Within rMS-RPBEl, WV4C5 [P3m1] is found to have a density of states within about 0.2 eV of the Fermi level of 0.598 states/eV per atom. Mg1 Sr1 [Pm-3m] was studied in BLYP (remark: doubtful), where its Poisson's ratio (Hill average) equals 0.232.